DFT results

Formula; Space group; Case; Functional; Relaxation volume change ΔV_rel on pairing [Å^3]; Maximum host-atom displacement [angstrom]; QTAIM atomic charge q(B) [e]; Shortest boron-copper distance [angstrom]; QTAIM atomic charge q(H) [e]; Shortest hydrogen-copper distance [angstrom]
Cu (copper); Fm-3m; B-H pair (interstitial B and interstitial H), 108-site cell, pair separation 2.73 Å, 2 common host neighbours, B with 6 and H with 6 Cu neighbours; r²SCAN; 0.3; 0.19; -0.26; 1.93; -0.28; 1.77